Simulation summary

At the PBEsol level, CoNi3SiGe (space group P3m1) (at 3 GPa) shows an atomic volume of 11 Å^3/atom.